- monoclinic Bi1 In1 Sb2 Te6 (Cm), two-dimensional (2D) nanosheet, N = 2 layers: PBE+D3(BJ) ⟨d_NN⟩ 3.002 angstrom, thickness excluding van der Waals radii 17.39 angstrom, mean interlayer spacing ⟨d⟩ 9.987 angstrom